[r²SCAN] KNiHf2F11 (C2/m): total magnetic moment per atom = 0.13 μB/atom
[TPSS] GaIn7N8 (Pmm2): atomic volume = 15.4 A^3/atom
[PBE] monoclinic Cl1 H2 Li2 N1 (No. 6): m_e* = 0.42 m₀
[SevenNet-0 (machine-learned potential)] PbMgSe2 (R-3m): atomic volume = 25.3 A^3/atom